formula	case	method	surface energy σ [J/m^2]	observed
hcp Fe(101̄0) slab	4.3 Å film	PET-OMAD-S (machine-learned potential)	3.2	Fe (bcc, Im-3m): mean surface energy = 2.1 J/m²